| Compound | Symmetry | Case | Method | Remark | Isotropic ²⁷Al HFCC [MHz] | Axial hyperfine coupling constant b of ²⁷Al with A∥ = a + 2b [MHz] |
|---|---|---|---|---|---|---|
| aluminium nitride (AlN) | - | C replacing Al, charge +2, spin 1/2, about Cs symmetry, nucleus: Al with 4 N at 1.88 to 1.90 Å, 3.37 Å from the atom with the most spin | r²SCAN on HSE06 geometries | the isotropic part lacks core polarization | 0.72 | 0.61 |
| α-Al2O3 | R-3c | N on O's site next to a vacancy of Al, charge -1, spin 1/2, about C1 symmetry, nucleus: Al with 5 O at 1.82 to 2.02 Å and 1 N at 2.00 Å, 2.0 Å from the atom with the most spin | DD-PBE0 on HSE06 geometries | the isotropic part lacks core polarization | -22.8 | 1.40 |